## ordered W0.5Mo0.5Se0.125S0.125Te1.75 [P1, No. 1]
SCAN+rVV10 results
conduction-band effective mass: 0.64 m_e

## Y2SnTe4 [C2/m, No. 12]
rev-vdW-DF2 results
conduction-band effective mass: 0.28 m_e

## InNO2 [P3121, No. 152]
rSCAN results
conduction-band effective mass: 0.72 m_e

## B4As3P [P63mc, No. 186]
DFT (PBEsol) results
conduction-band effective mass: 0.31 m_e

## Cs2GeSeTe [P21/m, No. 11]
MGGAC results
conduction-band effective mass: 0.36 m_e

## BaAl2Ga2O7 [P63/m, No. 176]
HISS results
conduction-band effective mass: 0.42 m_e

## scandium(III) telluride [R-3c, No. 167]
OFR2 results
remark: doubtful
conduction-band effective mass: 0.78 m_e

## WMoS2Se2 [Pmc21], sheet, 2 layers
r2SCAN+D3(BJ) results
remark: doubtful
conduction-band effective mass: 0.64 m_e

## BeZnS2 [I-42d]
DFT (r2SCAN) results
conduction-band effective mass: 0.39 m_e

## RbAgS3 [C2/c, No. 15]
TASK results
remark: doubtful
conduction-band effective mass: 0.79 m_e

## Li2TeCl6 [P-31m, No. 162], 2D form, 1 monolayer
PBEsol+D3(BJ) results
conduction-band effective mass: 1.26 m_e

## ScGaAlP3 [C222, No. 21]
DFT (r2SCAN) results
conduction-band effective mass: 0.55 m_e

## Mo2S2SeTe [Pm], sheet, 3 layers
r2SCAN+D3(BJ) results
remark: doubtful: the gap is so narrow that the bands may be inverted
conduction-band effective mass: 0.57 m_e

## Cd6S5Se [C222, No. 21]
r2SCAN+D3(BJ)-ATM results
conduction-band effective mass: 0.14 m_e

## HgTeSe2 [C2/m]
DFT-LDA results
remark: doubtful: the gap is so narrow that the bands may be inverted
conduction-band effective mass: 0.23 m_e

## Ag3Ga2AlSeS5 [P1, No. 1]
DFT (r2SCAN) results
conduction-band effective mass: 0.19 m_e

## MgZnSe2 [Pmn21]
DFT (PBEsol) results
conduction-band effective mass: 0.14 m_e

## Zn2ZrF8 [C2/m, No. 12]
DFT (PBEsol) results
conduction-band effective mass: 0.68 m_e

## Hg2Zn3Te5 [R3m]
r2SCAN+D3(BJ) results
conduction-band effective mass: 0.05 m_e

## LuSb5TeO12 [P1, No. 1]
rev-vdW-DF2 results
conduction-band effective mass: 1.38 m_e

## zirconium disulfide [R-3m, No. 166]
vdW-DF3-opt1 results
conduction-band effective mass: 0.43 m_e

## LaH2Cl [R-3m, No. 166]
r2SCAN+D4 results
conduction-band effective mass: 2.53 m_e

## Fr2SnI4 [I4/mmm, No. 139]
r2SCAN+SOC results
conduction-band effective mass: 0.14 m_e

## ordered GaGeTe0.25S0.75 [Pm, No. 6]
TASK results
conduction-band effective mass: 0.21 m_e

## bismuth selenoiodide [P21/m, No. 11], 2D form, 3L
DFT-LDA results
conduction-band effective mass: 0.18 m_e

## KRbSn2O3 [R-3m, No. 166]
hybrid DFT (HSE06) results
conduction-band effective mass: 0.33 m_e

## TiGeTe4 [Cmc21, No. 36], 2D form, 1 monolayer
r2SCAN+D3(BJ) results
conduction-band effective mass: 0.65 m_e

## K2BeGeCl6 [R3, No. 146]
optB86b-vdW results
conduction-band effective mass: 0.88 m_e

## HgInPSe [R3m]
DFT (r2SCAN) results
remark: doubtful: the gap is so narrow that the bands may be inverted
conduction-band effective mass: 0.03 m_e

## ordered W0.5Mo0.5S2 [Pc, No. 7], 2D form, 2L
MS-PBEl results
conduction-band effective mass: 0.38 m_e

## MgSbSe2Br [C2/m, No. 12]
TASK results
remark: doubtful
conduction-band effective mass: 0.41 m_e

## Hf2Ti2SnS10 [C2/m], sheet, 2 layers
HSE06+D3(BJ) results
conduction-band effective mass: 0.45 m_e